First-principles data

According to PBE, tetragonal LaNbC₂ [#123] has a density of states within about 0.2 eV of the Fermi level of 0.226 states/eV per atom and a mean Fermi velocity of 4.447 10⁵ m/s.
According to PW91, monoclinic Pt₂IrAg [#12] has a density of states within about 0.2 eV of the Fermi level of 1.406 states/eV per atom and a mean Fermi velocity of 2.582 10⁵ m/s.
At the PBE level, orthorhombic LaNiZn₂ [#65] (+3.6% axial strain along [010] at fixed cross-section) shows a density of states within about 0.2 eV of the Fermi level of 0.652 states/eV per atom.
At the revPBE level, Nb [Fm-3m] shows a density of states within about 0.2 eV of the Fermi level of 1.531 states/eV per atom and a mean Fermi velocity of 4.860 10⁵ m/s.
According to PBEsol, hexagonal BaPt₅ [#191] (+1.5% (0001) biaxial strain) has a density of states within about 0.2 eV of the Fermi level of 0.668 states/eV per atom.
At the LDA level, Ta2GaC MAX phase [P63/mmc] shows a density of states within about 0.2 eV of the Fermi level of 0.403 states/eV per atom.
At the PBEsol level, cubic Fe₃SnC [#221] (remark: doubtful) shows a density of states within about 0.2 eV of the Fermi level of 0.883 states/eV per atom.
According to PBEsol, orthorhombic PdNiAg₂ [#47] (+0.8% (010) biaxial strain) (remark: doubtful) has a density of states within about 0.2 eV of the Fermi level of 0.985 states/eV per atom and a spin polarisation near the Fermi level of -57.90 %.
According to PW91, WGePt [I4mm] has a density of states within about 0.2 eV of the Fermi level of 0.581 states/eV per atom and a mean Fermi velocity of 4.124 10⁵ m/s.
According to PBE, orthorhombic MnCo₇ [#25] (remark: doubtful) has a density of states within about 0.2 eV of the Fermi level of 1.104 states/eV per atom, a spin polarisation near the Fermi level of -27.55 % and a largest spin moment on one atom of 1.908 μB.
At the PBEsol level, TaSiC2 [P3m1] shows a density of states within about 0.2 eV of the Fermi level of 0.284 states/eV per atom.
According to r2SCAN+D3(BJ), ZnGeN2 [P-6m2] (on the lattice of ZnSiN2) has a density of states within about 0.2 eV of the Fermi level of 0.256 states/eV per atom and a mean Fermi velocity of 4.505 10⁵ m/s.
According to PBEsol, FeCo6Pt [P4/mmm] (+1.5% biaxial strain in the (110) plane) has a density of states within about 0.2 eV of the Fermi level of 1.154 states/eV per atom, a spin polarisation near the Fermi level of -66.75 %, a largest spin moment on one atom of 2.576 μB, an energy relative to the unstrained cell of 6.779 meV/atom and a mean in-plane stress, positive in tension of 6.504 GPa.
According to LDA, Nb2RuCu [P4mm] has a density of states within about 0.2 eV of the Fermi level of 0.683 states/eV per atom and a mean Fermi velocity of 3.437 10⁵ m/s.
According to PBEsol, zincblende vanadium(III) nitride [#216] (remark: not the ground state) has a density of states within about 0.2 eV of the Fermi level of 0.979 states/eV per atom, a mean Fermi velocity of 2.432 10⁵ m/s, a spin polarisation near the Fermi level of 14.48 %, a largest spin moment on one atom of 0.134 μB and an energy relative to the WC type structure of 414.9 meV/atom.
According to LDA, NbP [Fm-3m] has a density of states within about 0.2 eV of the Fermi level of 0.725 states/eV per atom and a mean Fermi velocity of 6.823 10⁵ m/s.